First-principles data

Ge2SSe, bismuth-for-germanium substitution (BiGe) (next to 2 S and 1 Se) in a sheet, site fraction 1/16
functional: LDA
calculated widest gap near the Fermi level: 0.813 eV
calculated gap between filled and empty levels: 0.000 eV

W2S3Se [Cm], sheet, 2 layers
functional: r²SCAN
remark: doubtful
ionization potential: 4.94 eV

PtPdSi2 [Pmc21], tin-for-silicon substitution (SnSi) (next to 2 Pd, 4 Pt and 2 Si), +2.4% biaxial strain in the (010) plane (indexed on the ordered cell), 6.25% Sn doping
functional: rSCAN
density of states within about 0.4 eV of the Fermi level: 0.256 states/eV per atom

CdSb [Pbca], (010) surface, 4.1 Å film
functional: r²SCAN
electron affinity: 3.49 eV

RuB2 (100) [Pmmn], slab thickness = 5.7 Å
functional: r²SCAN+rVV10
remark: doubtful: it includes the strain energy of another functional's geometry
surface energy: 2.96 J/m²

TlBiTe2, (11-20)-oriented slab, ≈11 Å thick, Bi → Lu substitution at the outermost Bi sites
functional: r²SCAN+rVV10
electron affinity: 3.99 eV

Li2Pt3B (001) [P4332], slab thickness = 10.1 Å
functional: LDA
density of states within about 0.2 eV of the Fermi level: 0.267 states/eV per atom

Ag2TlInI4 [I422]
functional: PET-OMAD-S (machine-learned potential)
shear modulus (Hill average): 7.74 GPa
Young's modulus (Hill average): 20.79 GPa
highest zone-centre vibration of the computed cell: 132.6 cm⁻¹
energy of mixing from AgTlI2 and AgInI2 in the I4/mcm structure: 0.165 meV/atom
Poisson's ratio (Hill average): 0.343
longitudinal speed of sound in a polycrystal: 2.172 km/s

Ca2PI (11-20) [R-3m], slab thickness = 4.3 Å
functional: r²SCAN
surface energy: 0.65 J/m²

Mn2SiGe (100) [P21], slab thickness = 9.2 Å
functional: CHGNet 0.3.0 (machine-learned potential)
surface energy: 0.81 J/m²

tetragonal BaFe2As2
functional: PW91
remark: doubtful
density of states within about 0.2 eV of the Fermi level: 0.667 states/eV per atom

LaPd2Ge2 [Fmmm], +1.6% biaxial strain in the (110) plane, indexed on the ordered cell
functional: LDA
density of states within about 0.4 eV of the Fermi level: 0.625 states/eV per atom

SnGeO4 (001) [P21/c], slab thickness = 7.6 Å
functional: GGA-PBEsol
electron affinity: 6.25 eV

Ga3NPAs [Cm], (010) surface, 5.5 Å film
functional: GGA-PBEsol
surface energy: 0.84 J/m²

stannite Cu2CdGeSe4 [I-42m], neutral germanium antisite on the cadmium site (GeCd), 32-atom simulation cell, with respect to the elemental phases
functional: optB88-vdW
remark: doubtful: it includes the strain energy of another functional's geometry
formation energy: 1.29 eV

Al4As3Sb [Pmm2]
functional: PET-MAD-S 1.6 (machine-learned potential)
formation energy: -0.50 eV per atom

ZrTi3Si4 [Pm], vanadium-for-titanium substitution (site 3 of 3), 16.7% V doping
functional: GGA-PBE
density of states within about 0.4 eV of the Fermi level: 0.465 states/eV per atom

VWCo2Si2 [Pmc21]
functional: GGA-PBEsol
volume: 12.0 Å³ per atom

WTe2, antimony-for-tungsten substitution (SbW) in a sheet, site fraction 1/12
functional: LDA
remark: doubtful
net spin moment of the cell: 0.998 μB

GeSi3 [Fmm2], (100) surface, 7.8 Å film, hydrogen-capped
functional: GGA-PBEsol
calculated smallest direct gap: 1.259 eV

GaAl2P2N [Imm2], (100) surface, 9.0 Å film
functional: PBE0@PBE
calculated band gap: 2.34 eV

GaAl2Sb3 [P3m1]
functional: SCAN
calculated widest gap near the Fermi level: 0.462 eV
calculated gap between filled and empty levels: 0.462 eV

Co [Fm-3m], (110) surface, 5.0 Å film
functional: r²SCAN
density of states at the Fermi level: 1.134 states/eV per atom
spin polarisation near the Fermi level: -69.89 %
largest spin moment on one atom: 2.060 μB

WC-type MoN (11-20) [P-6m2], slab thickness = 7.2 Å
functional: GGA-PBEsol
remark: doubtful: it includes the strain energy of another functional's geometry
surface energy: 2.28 J/m²